Calculated properties

When cubic ordered VCoSi₀.₇₅Ge₀.₂₅ (P-43m) is calculated with SCAN (remark: doubtful: it includes the strain energy of another functional's geometry), the VCoSi–VCoGe mixing energy (F-43m endmembers as reference) is 0.124 meV per atom.